DFT results

Compound, Method, Conduction band offset E_c(Si) − E_c(Si0.09375Ge0.90625) [eV], Valence band offset E_v(Si0.09375Ge0.90625) − E_v(Si) [eV], Computed band gap E_g of Si0.09375Ge0.90625 [eV], Computed band gap E_g of Si [eV]
Si0.09375Ge0.90625/Si on Si(110), HSE06 + spin-orbit coupling, -0.126, 0.985, 0.263, 1.12